We ran r2SCAN+rVV10 on the reaction NH3(g) → NH2* + H* (dissociative adsorption) at two neighbouring atoms of a step's edge (bare Si and bare Si) on otherwise H-covered 4H-SiC(000-1) with bilayer steps (2.62 nm² cell) (remark: this method missed its lab check on barriers; a spin crossing wasn't calculated) and found that its barrier height referenced to the adsorbed state is 0.01 eV and its barrier for the reverse reaction is 2.35 eV. We ran ωB97M-V/SMD//B3LYP-D4 with no outer waters on the aqueous conversion of [B(HO2)(OH)3]⁻ (tetrahedral, singlet, ligand bound by 1 O, protonated at O) to [B(O2)(OH)2]⁻ (tetrahedral, singlet, ligand bound by 2 O) (balanced by liquid water; ligand, in any protonation state: peroxide) (remark: not checked against measurements) and found that its standard-state Gibbs free energy change (25 °C) is 15.4 kJ/mol. We ran r2SCAN+rVV10 on isolated Ru_ad on Co(0001) with a 1/4 ML N adlayer (remark: not checked against measurements; the added element's arrangement is assumed) and found that its lowest hopping diffusion barrier is 1.003 eV. When P42/nmc ZrO2 in which cerium atoms grouped on neighbouring sites replace 12.5% of the host cations (supercell of Zr28Ce4O64, σij = 0 for all components) is calculated with r2SCAN+rVV10 (remark: not checked against measurements), the Hill bulk modulus, BH is 188 GPa and the shear modulus (Voigt–Reuss–Hill average) is 74 GPa. We ran optB88-vdW//rev-vdW-DF2 on C6H6/Mo(111) (remark: the same calculation in rev-vdW-DF2 missed its lab check) and found that its surface binding energy of the adsorbate, Eb (negative if bound) is -1.79 eV and its E_f (vs. CH4(g), H2(g)) is 4.49 eV. We ran B2GP-PLYP-D3(BJ)//ωB97X-D3(BJ) on the gas-phase ion-pair formation e⁻ + MoCl5(SMe) → MoCl5⁻ + SMe⁺ + e⁻ (remark: not checked against measurements) and found that its 0 K thermochemical threshold energy is 5.98 eV. When a C–C defect pair (CO–CO) in beta-gallium(III) oxide (charge -1, spin 1/2, on the O site with 3 Ga at a mean 1.87 Å and the O site with 3 Ga at a mean 1.87 Å, about C2h symmetry, nucleus: O with 3 Ga at 1.85 to 1.94 Å, 3.39 Å from the atom with the most spin, mean of 4 alike) is calculated with PBEsol on HSE06 geometries, the isotropic ¹⁷O HFCC is -2.34 MHz, the anisotropic ¹⁷O hyperfine coupling constant b (A∥ = a + 2b) is -1.70 MHz, the nuclear quadrupole coupling constant of ¹⁷O is 5.21 MHz and the spin density integrated over the atom's Voronoi cell is 0.009 electrons. We ran RPBE//r2SCAN+rVV10 on the reaction AsH2C(CH3)3(g) → AsHC(CH3)3* + H* (dissociative adsorption) at two neighbouring rebonded atoms at a step's foot (bare Si and bare Si) on clean Si(001)-2×1 with rebonded SB steps (4.73 nm² cell) (remark: r2SCAN+rVV10 missed its lab check on barriers; other bonds change too; the steps were kept buckled, though a level form with spins is lower in some methods) and found that its barrier height referenced to the adsorbed state is 0.07 eV. We ran r2SCAN-D4//ωB97X-D3(BJ) on Cl atom elimination upon electron attachment to isolated ZnCl2(PH3) yielding ZnCl(PH3)⁻ as fragments held weakly together (remark: not checked against measurements) and found that its 0 K thermochemical threshold energy is 2.61 eV. We ran HISS on amorphous indium zinc oxide (In:Zn = 2:1 in atomic ratio) with interstitial oxygen (peroxide when q = 0, with d(O–In) = 2.11, 2.23 Å for one O, d(O–Zn) = 1.97 Å and d(O–In) = 2.20 Å for the other, εF at the CBM, O-rich limit (½O2 reference)) (remark: a learned potential made the glass; not checked against measurements, and a related check on crystals missed; one site in one model) and found that its formation energy in charge state 0 is 0.52 eV and its formation energy in charge state -2 is -0.86 eV. We ran rev-vdW-DF2 on the CH(CH3)CH2CH2CH2CH2 ring adsorbed on Rh(111) (remark: this method missed its lab check on binding energies) and found that its ΔG_ads (harmonic approximation, 200 °C, 10 Pa) is 0.41 eV, its ΔG_ads (harmonic approximation, 300 °C, 10 Pa) is 0.67 eV and its ΔG_ads (harmonic approximation, 400 °C, 10 Pa) is 0.92 eV. We ran ωB97M-V//ωB97X-D3(BJ) on gaseous WH2F2 (name: difluorodihydridotungsten) (remark: a ground state's spin is unsure) and found that its W 5d contribution to the orbital occupied by the extra electron at the optimized anion geometry is 78 %, its F 2p contribution to the orbital occupied by the extra electron at the optimized anion geometry is 9 %, its H 1s contribution to the orbital occupied by the extra electron at the optimized anion geometry is 7 %, its added-electron orbital character not attributable to occupied free-atom shells (geometry-optimized anion) is 4 % and its rms radius of the anion orbital holding the extra electron after geometry relaxation is 1.4 angstrom. When a peroxide O-O bond arising from self-trapping of holes (net charge +2) in amorphous In-Ga-Zn-O with [In]:[Ga]:[Zn] = 1:3:2 (averaged over sites at the valence band maximum, Fermi level at the CBM, relative to the defect-free film) is calculated with HSE06 hybrid DFT (remark: a learned potential made the glass; not checked against measurements, and a related check on crystals missed), the formation energy in charge state +2 is 4.25 eV. We ran r2SCAN ΔSCF on the O atom (of those within 4 Å) whose 1s level changes most at an O vacancy holding one H (charge +1) in amorphous InGaZnO4 (remark: not checked against measurements; a learned potential made the glass; without the cell's charged background, about 0.2 eV higher per unit of positive charge; some sites aren't minima in HSE06; some sites include a lasting rearrangement of the glass) and found that its average O 1s binding energy of the 3 sites bonded to 1 In and 3 Zn minus the average for O in the defect-free film is 0.12 eV. We ran rev-vdW-DF2 on the band of the Si-O stretch of OH bonded to Si (mixed with the motion of the slab's own bonds; the lower in wavenumber of 2 such; one mode per cell) at the reacting site after the step O-H* + SiPh(OMe)3 → O-SiPh(OMe)2* + MeOH on (101) surface of α-cristobalite SiO2 with 4.9 Q³ silanols/nm² (supercell cross-section 1.6 nm²) (remark: not checked against measurements; the product may have lower forms) and found that its IR band intensity per simulation cell (electric field along the surface normal) is 32 km/mol. We ran ωB97M(2)//PBE0-D3(BJ) on the gas-phase reaction Si(NHMe)(NMe2)3 → Si(NMe2)3 + NHMe (remark: not checked against measurements) and found that its bond dissociation enthalpy (BDE) at 298 K is 442.8 kJ/mol. When the aqueous cleavage of the Si-C bond of Si(CH2SiH3)(OH)2-CH2SiH3 (a cluster model of SiC or SiCO) by water (helped by H2PO4⁻) (3 further explicit waters, etchant at 1 mol/L, dissociative path) is calculated with ωB97M-V/C-PCM//B3LYP-D4 (remark: this method missed its lab check), the overall free-energy barrier ΔG‡ (25 °C, largest climb from the reactants or any earlier minimum) is 159.1 kJ/mol and the log10 of the pseudo-first-order Eyring rate constant per bond in s⁻¹ at 25 °C and 1 mol/L etchant is -15.1. When interstitial H at the coincidence interface of NiAl(110) with Si-terminated 3C-SiC(111) (one solute atom per 1.16 nm², matched at 10:14 surface cells, rotated by 10.9°, SiC strained by 1.4% and -0.6%) is calculated with RPBE (remark: the same calculation in r2SCAN missed its lab check; an idealized interface, with no sites tried inside the SiC; includes a transfer of charge that parted faces wouldn't have), the Rice-Wang change in cleavage work per impurity atom (negative when embrittling), impurity left on the SiC side of the cleaved interface is -1.68 eV. When NO on Co/Si-terminated CoSi2(110) is calculated with RPBE//rev-vdW-DF2 (remark: the same calculation in rev-vdW-DF2 missed its lab check on binding energies), the ΔG_ads (harmonic approximation, 200 °C, 10 Pa) is -0.59 eV, the ΔG_ads (harmonic approximation, 300 °C, 10 Pa) is -0.35 eV and the ΔG_ads (harmonic approximation, 400 °C, 10 Pa) is -0.12 eV. We ran r2SCAN meta-GGA on bulk ZnO (P63mc) in which lanthanum occupies 2.78% of the zinc positions (impurity density 1.2×10²¹ cm⁻³) (periodic neutral impurities, r2SCAN lattice of the undoped host, spin-orbit coupling neglected) (remark: not checked against measurements) and found that its Fermi level position above the conduction band edge of the undoped host in the rigid-band approximation (RBA) at the same electron count is 1.216 eV and its electronic density of states at EF from the undoped band structure, rigidly filled with the same number of conduction electrons is 2e+21 per eV per cm³. We ran one-shot HSE06 on r2SCAN+rVV10 orbitals and geometries on a free-standing (001) slab of tetragonal (P42/nmc) Hf0.5Zr0.5O2 with 2 cation layers (clean symmetry-constrained slab with alternating Hf and Zr planes, indexed to a 3.6 Å × 3.6 Å × 5.2 Å cell) (remark: not checked against measurements; keeps its phase only while its symmetry is held; the k-mesh can miss a band edge) and found that its electron affinity from the bulk CBM, averaged over both surfaces is 2.17 eV. We ran B2GP-PLYP-D3(BJ)//ωB97X-D3(BJ) on the gas-phase reaction e + H2O2 → HO2 + H⁺ + 2e (parent molecule: hydrogen peroxide) (remark: this method's mean absolute error is over its lab check's limit) and found that its 0 K thermochemical threshold energy is 17.12 eV. When Al(C2H5)2F on Al/Ni-terminated NiAl(110) is calculated with rev-vdW-DF2 (remark: this method missed its lab check on binding energies), the ΔG_ads (harmonic approximation, 200 °C, 10 Pa) is -0.11 eV, the ΔG_ads (harmonic approximation, 300 °C, 10 Pa) is 0.18 eV and the ΔG_ads (harmonic approximation, 400 °C, 10 Pa) is 0.45 eV. When HfCo2Si2 in I4/mmm is calculated with r2SCAN + spin-orbit coupling (remark: not checked against measurements), the areal ballistic conductance for transport normal to the (001) plane is 0.740 ×10¹⁵ S/m², the areal ballistic conductance for transport normal to the (100) plane is 0.492 ×10¹⁵ S/m², the areal ballistic conductance for transport normal to the (110) plane is 0.472 ×10¹⁵ S/m², the areal ballistic conductance for transport normal to the (101) plane is 0.527 ×10¹⁵ S/m², the areal ballistic conductance for transport normal to the (111) plane is 0.500 ×10¹⁵ S/m² and the orientation-averaged ballistic conductance per unit area is 0.580 ×10¹⁵ S/m².